First-principles data

r2SCAN+rVV10 run on NaAl2Se3I (Cm) finished: total (electronic + ionic) dielectric constant = 6.6
hybrid DFT (HSE06) run on Mg3In2O6 (C2/m) finished: formation enthalpy = -2.18 eV atom⁻¹
DFT (r2SCAN) run on Na3NbSbO2(PO4)3 (Cc) finished: net spin moment = 0.00 μB/atom
hybrid DFT (HSE06) run on half-Heusler ScAuSn finished: calculated minimum direct energy gap = 1.72 eV
time-dependent r2SCAN run on YReB4 (Pbam) finished: main EELS peak energy (TDDFT) = 21.8 eV
r2SCAN, of the electrons alone, at long wavelengths run on Hg2Ta2O7 (Fd-3m) finished: refraction index = 2.487, double refraction = 0.000
r2SCAN+rVV10 run on ordered KBr0.5Cl0.5 (R-3m) finished: net spin moment = 0.00 μB/atom
DFT (r2SCAN) run on beta-Pd2As finished: mean interband contribution to Im ε between 800 and 2500 nm = 32.9, average 700–1350 nm optical absorption per particle volume for a small spherical nanoparticle in water = 5.6 μm² per μm³, average 400–700 nm optical absorption per particle volume for a small spherical nanoparticle in water = 17.8 μm² per μm³
PBEsol, Reuss's bound at 300 K run on ordered Ba0.875Sr0.125 (Im-3m) finished: PBEsol Reuss bulk modulus KR at 300 K = 9.1 GPa
DFT (r2SCAN) run on K2TiH6 (Fm-3m) finished: V/N = 16.8 Å³/atom
r2SCAN+rVV10 run on ordered Ba1.5Ca0.5Sb (Immm) finished: formation enthalpy = -1.09 eV atom⁻¹
DFT (PBE) run on CaAcRuIr3 (R3m) finished: net spin moment = 0.00 μB/atom
r2SCAN+rVV10, from the Fermi surface run on LuZrSb (I4/mmm) finished: average unscreened plasma frequency = 3.45 eV
r2SCAN, from the Fermi surface run on VMnOs2 (Fm-3m) finished: average unscreened plasma frequency = 4.70 eV
DFT (r2SCAN) run on CaThAl4C4 (P-3m1) finished: electrical resistivity of a square nanowire 8 nm wide at 300 K (r2SCAN) = 59.5 uOhm cm
an independent-particle absorption spectrum (r2SCAN+rVV10, shifted to HSE06's gap) run on PdBrCl (P2_1/c) finished: independent-particle electronic dielectric constant = 7.28, spread in the absorption edge across light polarizations = 0.21 eV, calculated absorption onset offset E_onset − Eg = 0.05 eV